Simulation summary

| Compound | Space group | System | Method | Remark | Result |
|---|---|---|---|---|---|
| tetragonal Sc₂PN | No. 123 | P = 1.5 GPa | MS-PBEl | - | density of electronic states g(E) within roughly 0.2 eV on either side of the Fermi level 0.062 states/eV per atom |
| orthorhombic Y₂Ir₂Ag | No. 71 | - | LAK | - | density of electronic states g(E) within roughly 0.2 eV on either side of the Fermi level 0.480 states/eV per atom |
| Ba2RuTaO6 | Fm-3m | - | PBEsol+U+SOC | - | density of electronic states g(E) within roughly 0.2 eV on either side of the Fermi level 0.364 states/eV per atom; maximum atom-resolved spin moment 0.747 Bohr magnetons; maximum absolute m_orb over all atomic sites 0.081 Bohr magnetons |
| Mg3TiIr4 | P4/mmm | - | GGA-PBEsol | - | density of electronic states g(E) within roughly 0.2 eV on either side of the Fermi level 0.407 states/eV per atom; Hill-averaged shear modulus GH 93.48 GPa; E_VRH 239.1 GPa; c11 323.8 GPa; c12 98.53 GPa; c13 130.3 GPa |
| tetragonal MgTa₂Sn | No. 123 | - | r²SCAN | - | density of electronic states g(E) within roughly 0.2 eV on either side of the Fermi level 0.387 states/eV per atom; ⟨vF⟩ 4.865 10⁵ m/s; isotropically averaged Drude plasma energy 4.522 eV; in-plane Drude plasma frequency 4.034 eV; c-axis Drude plasma frequency 5.365 eV; bulk resistivity × MFP, directional mean 17.03 10⁻¹⁶ Ω m² |
| rhombohedral Al₂RuGa₃ | No. 166 | in the Mg₂RuGa₃ lattice | r²SCAN | - | density of electronic states g(E) within roughly 0.2 eV on either side of the Fermi level 0.495 states/eV per atom; isotropically averaged Drude plasma energy 4.922 eV; in-plane Drude plasma frequency 5.407 eV; c-axis Drude plasma frequency 3.770 eV; bulk resistivity × MFP, directional mean 11.69 10⁻¹⁶ Ω m²; resistivity–mean free path product in the basal plane 9.949 10⁻¹⁶ Ω m² |
| cubic Ba₂IrZnO₆ | No. 225 | P = 3 GPa | PBEsol+SOC | not the ground state | density of electronic states g(E) within roughly 0.2 eV on either side of the Fermi level 0.641 states/eV per atom; maximum atom-resolved spin moment 0.002 Bohr magnetons |
| monoclinic TaB₃ | No. 12 | - | r²SCAN | - | density of electronic states g(E) within roughly 0.2 eV on either side of the Fermi level 0.155 states/eV per atom |
| orthorhombic ordered Nb₀.₅Ta₀.₅Al | No. 65 | - | MS1 | - | density of electronic states g(E) within roughly 0.2 eV on either side of the Fermi level 0.431 states/eV per atom |
| tetragonal Ca₃ZnSn₂ | No. 123 | - | optB86b-vdW | - | density of electronic states g(E) within roughly 0.2 eV on either side of the Fermi level 0.433 states/eV per atom |
| tetragonal NbWC | No. 129 | - | HISS | - | density of electronic states g(E) within roughly 0.2 eV on either side of the Fermi level 0.402 states/eV per atom |
| orthorhombic Ta₂NbAsP₂ | No. 38 | -3% strain applied along the [001] axis | LDA | - | density of electronic states g(E) within roughly 0.2 eV on either side of the Fermi level 0.152 states/eV per atom; strain energy 10.07 meV per atom; uniaxial stress (tension positive) -6.834 GPa |
| tetragonal TaRu₅Si₄ | No. 123 | - | rMS-RPBEl | - | density of electronic states g(E) within roughly 0.2 eV on either side of the Fermi level 0.354 states/eV per atom |
| orthorhombic PdNiAuIn | No. 47 | -3% isotropic strain within the (001) plane | r²SCAN | - | density of electronic states g(E) within roughly 0.2 eV on either side of the Fermi level 0.285 states/eV per atom; strain energy 21.14 meV per atom; average in-plane stress (tensile positive) -7.707 GPa |
| trigonal CoPdCu₂In | No. 156 | in the CoPdAu₂In lattice | GGA-PBEsol | - | density of electronic states g(E) within roughly 0.2 eV on either side of the Fermi level 1.081 states/eV per atom; spin polarization P close to the Fermi level -61.97 %; maximum atom-resolved spin moment 1.941 Bohr magnetons |
| beta-MnB | - | - | LDA | - | density of electronic states g(E) within roughly 0.2 eV on either side of the Fermi level 0.428 states/eV per atom; spin polarization P close to the Fermi level 28.41 %; maximum atom-resolved spin moment 2.060 Bohr magnetons |